First-principles data

## β-Ga2O3 [C2/m, monoclinic], chlorine replacing oxygen next to nitrogen replacing oxygen, charge +1, spin 1/2, on the O site with 3 Ga at a mean 1.91 Å and the O site with 3 Ga at a mean 1.87 Å, about C1 symmetry, nucleus: Cl with 3 Ga at 2.28 to 2.41 Å, part of the defect, 3.15 Å from the atom with the most spin
DD-PBE0 on HSE06 geometries results
³⁵Cl quadrupole coupling constant: -14.7 MHz
spin-up minus spin-down electron count in the atom's Voronoi cell: 0.005 electrons

## amorphous Ga-Zn oxide (Ga:Zn = 2:1), O atom (bonded to 2 Ga and 1 Zn; 2.20 Å from the defect) at interstitial H (charge -1; as a hydroxyl; nearest metals Ga at 2.5 Å, Ga at 2.5 Å, Ga at 2.6 Å, Ga at 3.0 Å and Ga at 3.1 Å)
r2SCAN meta-GGA results
remark: such values missed their lab check; a learned potential made the glass; metals trap two of the electrons; includes a lasting rearrangement of the glass
¹⁷O quadrupolar coupling constant C_Q: 5.50 MHz
ηQ: 0.64

## hexagonal GaN, iron in an interstitial position, 1 × 10^20 defects per cm^3, each with charge +2 and 4 unpaired electrons, no scattering by free carriers, mean over crystal directions
r²SCAN + T-matrix and Boltzmann transport results
remark: this method missed its lab check on dopants that give free carriers; the defect's scattering is probably a little low; leaves out scattering by the defect's spin or reorientation
κ_lat at room temperature with defect-induced IFC changes alone (defect mass set to zero): 92.9 W m-1 K-1

## reaction Ta(SiH3)Cl4(g) → Ta(SiH3)Cl3(g) + Cl(g)
CCSD(T)//ωB97X-D3(BJ) results
remark: not checked against measurements
bond dissociation energy D_0: 3.85 eV

## 2H-AlN, iron replacing aluminum, total spin moment of 4 μB in the +1 charge state and 5 μB in the 0 charge state
HISS + one-dimensional multiphonon theory with HSE06 coupling results
remark: near or past the s-wave limit, so it only shows fast capture; such values missed their lab check badly, and real capture can be far faster
direct nonradiative multiphonon hole capture cross section at room temperature, initial charge state 0: 3.8e-14 cm²

## TiSi2 [Fddd], free-standing 1.24 nm thick (010) film, with a the shortest axis and c the longest, 18 atomic layers, both faces Si-terminated and cut 0.72 Å above the next Ti layer, with 4.9 F atoms/nm² adsorbed in an ordered layer on the top face, 300 K, current along [10-1]
PBEsol on rescaled r²SCAN geometries results
remark: not checked against measurements
Sharvin conductance per width GSh/W at a Fermi-level offset of -0.2 eV: 6.05 G₀/nm
Sharvin conductance per width GSh/W at a Fermi-level offset of -0.1 eV: 5.84 G₀/nm
Sharvin conductance per width GSh/W at a Fermi-level offset of +0.1 eV: 5.06 G₀/nm
Sharvin conductance per width GSh/W at a Fermi-level offset of +0.2 eV: 4.69 G₀/nm

## P out-diffusion at Si-terminated PtSi(011), b < a < c setting, P coverage 1.3 nm⁻², lowest-energy site ≤ 2.37 Å deep → lowest-energy surface site
BEEF-vdW + harmonic transition-state theory on rescaled rev-vdW-DF2 geometries and vibrations results
remark: not checked against measurements; metastable, as a structure with a displaced host atom lies over 1 eV lower; the saddle leads to a state with a displaced host atom
decadic logarithm of the 200 °C rate coefficient in s⁻¹: 10.7
decadic logarithm of the 300 °C rate coefficient in s⁻¹: 11.1
decadic logarithm of the 400 °C rate coefficient in s⁻¹: 11.3

## dimer-reconstructed Si(100)-(2×1) surface with each dimer atom capped by one Cl, etch step (*O)2(*SiCl)SiCl + Cl(g) → (*O)2SiCl2 + *SiCl• (Cl• breaking the Si-Si dimer bond; O inserted in two of its back bonds), A = 1.18 nm² per surface cell
transition-state theory on HSE06-D3(BJ)//r²SCAN+rVV10 with a CCSD(T) cluster correction results
remark: this method missed its lab check on barriers; a lower path may exist; its electronic state is in doubt; semilocal DFT tends to lower or remove radicals' barriers; without the halogen atom's spin-orbit coupling
log10 of the gas-surface reaction rate per open site in s⁻¹ at 1 Torr and 25 °C, gas phase as the initial state: -6.0
log10 of the gas-surface reaction rate per open site in s⁻¹ at 1 Torr and 250 °C, gas phase as the initial state: -1.5
log10 of the gas-surface reaction rate per open site in s⁻¹ at 1 Torr and 600 °C, gas phase as the initial state: 0.9

## Ru [P63/mmc], ordered alloy with Sc on 1 of 16 Ru sites, neutral Ru15Sc cell of symmetry P-6m2, in tension along [0001], other stresses relaxed
r2SCAN meta-GGA results
remark: not checked against measurements; run without spin, though a magnetic state lies lower at the highest stress; earlier instabilities weren't tested; the pure host has one before its peak
theoretical tensile strength, taken at the first true-stress peak: 31.1 GPa
critical engineering strain εc at peak tensile stress: 12.5 %
solute-induced relative change in the host's ideal strength in tension: -31.7 %

## aqueous reaction HOOCCOOH + Zr(OH)3(OZr(OH)3) → Zr(OH)3(OC(O)(C(O)(OH))) + Zr(OH)4, non-ionized species at 1 mol·L⁻¹ in pure water, solvent not modeled explicitly
LC-ωPBE-D3(BJ)/SMD//B3LYP-D4 results
remark: checked against only a few measurements
ΔrG(25 °C): -6.5 kJ mol⁻¹

## amorphous mixed oxide of indium, gallium and zinc in the atomic proportions 1:3:6, Zn atom (bonded to 4 O at 1.94 to 2.10 Å), defect-free quenched configuration #7
LAK on r²SCAN geometries results
remark: such values missed their lab check; a learned potential made the glass
⁶⁷Zn NMR quadrupolar coupling parameter C_Q: 25.0 MHz

## tetragonal rutile SnO2, zinc replacing tin next to hydrogen in an interstitial position, ground-state structure at each charge state q
HSE06 hybrid DFT results
remark: not checked against measurements
relaxation volume ΔV_rel of the 0 charge state: 4.0 Å3

## Lu2Ni2In [Cmmm], (111) top surface, current in that plane and perpendicular to [10-1], single crystal with fully diffuse surfaces, with the a axis shorter than b
r²SCAN + a Boltzmann size-effect model results
remark: not checked against measurements; its bulk resistivity comes from a calculation that missed its lab check
resistivity at 295 K for a film thickness of 5 nm: 62.0 μΩ cm
resistivity at 295 K for a film thickness of 10 nm: 47.8 μΩ cm
resistivity at 295 K for a film thickness of 20 nm: 40.4 μΩ cm

## a-In-Ga-O (cation ratio In:Ga = 2:1), hydroxyl's O at interstitial H (charge -1; with two electrons trapped on metals)
r2SCAN meta-GGA results
remark: such values missed their lab check; a learned potential made the glass; most sites may ionize in a larger cell; some sites aren't minima in HSE06; some sites include a lasting rearrangement of the glass; most sites are probably less stable than at charge +1
absolute value of C_Q(¹⁷O), averaged over 33 sites: 5.35 MHz
smallest absolute ¹⁷O quadrupole coupling constant C_Q among 33 sites: 3.37 MHz
largest absolute ¹⁷O quadrupole coupling constant C_Q among 33 sites: 6.98 MHz
site-to-site variation in the absolute ¹⁷O quadrupole coupling constant C_Q (1σ, 33 sites): 1.05 MHz
mean abs(C_Q) of ¹⁷O over 5 sites coordinated by 2 In: 5.98 MHz
10-site mean of the magnitude of C_Q = eQV_zz/h for O-17 bound to 2 In and 1 Ga: 5.50 MHz

## lone W adatom on the Ru-alloyed Mo(110) surface, with Ru in 25% of top-layer sites
r²SCAN+rVV10 results
remark: this method missed its lab check on metal adatoms; the added element's arrangement is assumed
adatom adsorption energy, E_ads = E(slab+atom) − E(slab) − E(atom): -6.745 eV

## (101) surface of α-cristobalite SiO2 bearing 2.4 trimethylsiloxy and 2.4 OH groups per square nanometer, W atom (in a molecule with no bond to the surface; bonded to 4 N) of intact adsorbed W(NtBu)2(NMe2)2, adsorption density 0.61 nm⁻²
PBEsol ΔSCF on r²SCAN+rVV10 geometries results
remark: its lab check passed, but had no case like this; one of several forms of this termination; its calibration, in a metal, may not carry over; less sure for a transition metal in a compound
BE(W 4f7/2) relative to E_vac of the surface prior to adsorption (single-line experimental calibration): 37.19 eV